Calculated properties

Calculations on negative charge carriers (e⁻) in pseudowollastonite-type BaGeO3 with r2SCAN+SOC yield a Seebeck coefficient S at T = 600 K and doping concentration 1e+18 cm⁻³ of -485 uV/K, a Seebeck coefficient S at T = 600 K and doping concentration 1e+19 cm⁻³ of -289 uV/K and a Seebeck coefficient S at T = 600 K and doping concentration 1e+20 cm⁻³ of -118 uV/K.
Calculations on negative charge carriers (e⁻) in aluminate sodalite Sr4Al6O12Se with r2SCAN+SOC yield a Seebeck coefficient S at T = 600 K and doping concentration 1e+18 cm⁻³ of -470 uV/K, a Seebeck coefficient S at T = 600 K and doping concentration 1e+19 cm⁻³ of -276 uV/K and a Seebeck coefficient S at T = 600 K and doping concentration 1e+20 cm⁻³ of -108 uV/K.
Calculations on electrons in C18H6Mg3O12 (space group R-3) with r2SCAN+SOC yield a Seebeck coefficient S at T = 600 K and doping concentration 1e+18 cm⁻³ of -780 uV/K, a Seebeck coefficient S at T = 600 K and doping concentration 1e+19 cm⁻³ of -581 uV/K, a Seebeck coefficient S at T = 600 K and doping concentration 1e+20 cm⁻³ of -382 uV/K and a Seebeck coefficient S at T = 600 K and doping concentration 1e+21 cm⁻³ of -180 uV/K.
With HSE06+SOC, we obtain for mobile holes (h⁺) in AgNb(PO4)2 (space group C2/m) (remark: The holes are so heavy that they may hop rather than move in bands, which the calculation assumes) a Seebeck coefficient S at T = 600 K and doping concentration 1e+18 cm⁻³ of 810 uV/K, a Seebeck coefficient S at T = 600 K and doping concentration 1e+19 cm⁻³ of 612 uV/K, a Seebeck coefficient S at T = 600 K and doping concentration 1e+20 cm⁻³ of 413 uV/K and a Seebeck coefficient S at T = 600 K and doping concentration 1e+21 cm⁻³ of 210 uV/K.
Calculations on negative charge carriers (e⁻) in Rb2GeSe3 (space group C2/m) with r2SCAN+SOC yield a Seebeck coefficient S at T = 600 K and doping concentration 1e+18 cm⁻³ of -606 uV/K, a Seebeck coefficient S at T = 600 K and doping concentration 1e+19 cm⁻³ of -409 uV/K, a Seebeck coefficient S at T = 600 K and doping concentration 1e+20 cm⁻³ of -220 uV/K and a Seebeck coefficient S at T = 600 K and doping concentration 1e+21 cm⁻³ of -68 uV/K.
With HSE06+SOC, we obtain for negative charge carriers (e⁻) in YScGe2O7 (space group C2) a Seebeck coefficient S at T = 600 K and doping concentration 1e+18 cm⁻³ of -488 uV/K, a Seebeck coefficient S at T = 600 K and doping concentration 1e+19 cm⁻³ of -292 uV/K and a Seebeck coefficient S at T = 600 K and doping concentration 1e+20 cm⁻³ of -119 uV/K.
Calculations on mobile holes (h⁺) in BaO2 (space group C2/c) with r2SCAN+SOC yield a Seebeck coefficient S at T = 600 K and doping concentration 1e+18 cm⁻³ of 847 uV/K, a Seebeck coefficient S at T = 600 K and doping concentration 1e+19 cm⁻³ of 649 uV/K, a Seebeck coefficient S at T = 600 K and doping concentration 1e+20 cm⁻³ of 451 uV/K and a Seebeck coefficient S at T = 600 K and doping concentration 1e+21 cm⁻³ of 257 uV/K.
With r2SCAN+SOC, we obtain for mobile holes (h⁺) in Ge3F8 (space group P2_1/c) a Seebeck coefficient S at T = 600 K and doping concentration 1e+18 cm⁻³ of 743 uV/K, a Seebeck coefficient S at T = 600 K and doping concentration 1e+19 cm⁻³ of 545 uV/K, a Seebeck coefficient S at T = 600 K and doping concentration 1e+20 cm⁻³ of 347 uV/K and a Seebeck coefficient S at T = 600 K and doping concentration 1e+21 cm⁻³ of 158 uV/K.
Calculations on mobile holes (h⁺) in MgBeSi2P4 (space group I-4) with r2SCAN+SOC yield a Seebeck coefficient S at T = 600 K and doping concentration 1e+18 cm⁻³ of 709 uV/K, a Seebeck coefficient S at T = 600 K and doping concentration 1e+19 cm⁻³ of 511 uV/K, a Seebeck coefficient S at T = 600 K and doping concentration 1e+20 cm⁻³ of 317 uV/K and a Seebeck coefficient S at T = 600 K and doping concentration 1e+21 cm⁻³ of 145 uV/K.
Calculations on mobile holes (h⁺) in SrSnSiS4 (space group P2_1/m) with HSE06+SOC yield a Seebeck coefficient S at T = 600 K and doping concentration 1e+18 cm⁻³ of 654 uV/K, a Seebeck coefficient S at T = 600 K and doping concentration 1e+19 cm⁻³ of 456 uV/K, a Seebeck coefficient S at T = 600 K and doping concentration 1e+20 cm⁻³ of 267 uV/K and a Seebeck coefficient S at T = 600 K and doping concentration 1e+21 cm⁻³ of 117 uV/K.
Calculations on negative charge carriers (e⁻) in PbFCl-type SmOCl with r2SCAN+SOC yield a Seebeck coefficient S at T = 600 K and doping concentration 1e+18 cm⁻³ of -502 uV/K, a Seebeck coefficient S at T = 600 K and doping concentration 1e+19 cm⁻³ of -306 uV/K, a Seebeck coefficient S at T = 600 K and doping concentration 1e+20 cm⁻³ of -133 uV/K and a Seebeck coefficient S at T = 600 K and doping concentration 1e+21 cm⁻³ of -96 uV/K.
With r2SCAN+SOC, we obtain for mobile holes (h⁺) in SrZnO2 (space group Pna2_1) (remark: The holes are so heavy that they may hop rather than move in bands, which the calculation assumes) a Seebeck coefficient S at T = 600 K and doping concentration 1e+18 cm⁻³ of 860 uV/K, a Seebeck coefficient S at T = 600 K and doping concentration 1e+19 cm⁻³ of 662 uV/K, a Seebeck coefficient S at T = 600 K and doping concentration 1e+20 cm⁻³ of 464 uV/K and a Seebeck coefficient S at T = 600 K and doping concentration 1e+21 cm⁻³ of 266 uV/K.
With r2SCAN+SOC, we obtain for electrons in ZnPtF6 (space group R-3) a Seebeck coefficient S at T = 600 K and doping concentration 1e+18 cm⁻³ of -796 uV/K, a Seebeck coefficient S at T = 600 K and doping concentration 1e+19 cm⁻³ of -598 uV/K, a Seebeck coefficient S at T = 600 K and doping concentration 1e+20 cm⁻³ of -400 uV/K and a Seebeck coefficient S at T = 600 K and doping concentration 1e+21 cm⁻³ of -205 uV/K.
With HSE06+SOC, we obtain for mobile holes (h⁺) in ZrSnO4 (space group C2/c) a Seebeck coefficient S at T = 600 K and doping concentration 1e+18 cm⁻³ of 809 uV/K, a Seebeck coefficient S at T = 600 K and doping concentration 1e+19 cm⁻³ of 611 uV/K, a Seebeck coefficient S at T = 600 K and doping concentration 1e+20 cm⁻³ of 416 uV/K and a Seebeck coefficient S at T = 600 K and doping concentration 1e+21 cm⁻³ of 239 uV/K.
With r2SCAN+SOC, we obtain for mobile holes (h⁺) in LiH2C5O4 (space group P-1) (remark: The holes are so heavy that they may hop rather than move in bands, which the calculation assumes) a Seebeck coefficient S at T = 600 K and doping concentration 1e+18 cm⁻³ of 765 uV/K, a Seebeck coefficient S at T = 600 K and doping concentration 1e+19 cm⁻³ of 566 uV/K, a Seebeck coefficient S at T = 600 K and doping concentration 1e+20 cm⁻³ of 368 uV/K and a Seebeck coefficient S at T = 600 K and doping concentration 1e+21 cm⁻³ of 167 uV/K.
Calculations on mobile holes (h⁺) in Pb3Zr2TiO9 (space group Cm) with HSE06+SOC yield a Seebeck coefficient S at T = 600 K and doping concentration 1e+18 cm⁻³ of 589 uV/K, a Seebeck coefficient S at T = 600 K and doping concentration 1e+19 cm⁻³ of 394 uV/K, a Seebeck coefficient S at T = 600 K and doping concentration 1e+20 cm⁻³ of 218 uV/K and a Seebeck coefficient S at T = 600 K and doping concentration 1e+21 cm⁻³ of 93 uV/K.